Calculated properties

crystal & symmetry & system & theory & remark & result & measured \\
\hline
Y₄PSe₂S & #10 & bromine replacing sulfur, substitution level 1/4 & r²SCAN & - & ΔE_sub 2.40 eV & - \\
Ba₃Y₂O₆ (1 0 1) surface & #139 & slab thickness = 8.5 Å & HSE & - & calculated E_gap 3.78 eV & - \\
Nb₃PS₆ & #11 & - & PET-MAD-S 1.6 (machine-learned potential) & - & E_form -0.88 eV atom⁻¹ & - \\
Sc5Te2 & Cmcm & neutral Sc vacancy (site 2 of 5), 28-atom cell, Sc-rich & r2SCAN+SOC & doubtful: it includes the strain energy of another functional's geometry & E_form 0.38 eV & - \\
keatite (silica) & - & iridium replacing silicon (site 1 of 2), substitution level 1/12 & r²SCAN & doubtful: the run may have ended in a false, metastable or unconverged electronic or spin state & calculated widest gap in the density of states around EF 1.817 eV; calculated gap between the highest occupied and lowest unoccupied levels 0.512 eV & undoped SiO2 (phase not stated): band gap = 9.0 eV (300 K) \\
Sc4GeTe4 & C2/m & (110) surface, 7.6 Å film & LDA & doubtful: it includes the strain energy of another functional's geometry & surface energy γ 1.10 J/m^2 & - \\
Cu3Si & - & (0001) film, about 8 Å thick, with Pd for the outermost Cu & GGA-PBEsol & doubtful & density of electronic states g(E) within roughly 0.2 eV on either side of the Fermi level 0.423 states/eV per atom & - \\
TiRh₂Al (1 0 0) surface & #139 & slab thickness = 8.2 Å & mBEEF & doubtful: it includes the strain energy of another functional's geometry & surface energy γ 2.35 J/m^2 & - \\
MgNi₄Zn & #216 & neutral boron interstitial defect, cell size N_atoms = 24 & r²SCAN & - & maximum host-atom displacement 1.429 Å & - \\
silicon carbide & #156 & ruthenium replacing silicon (site 5 of 5), substitution level 1/20 & GGA-PBEsol & - & ΔE_sub 4.02 eV & - \\
Li2TeS3 & P21/c & (001) surface, 7.7 Å film & r²SCAN & - & E_vac − E_VBM 5.79 eV & - \\
ZrRh₂ & - & (100)-cut slab, ~11 Å thick & r²SCAN & - & density of electronic states g(E) within roughly 0.2 eV on either side of the Fermi level 0.754 states/eV per atom & - \\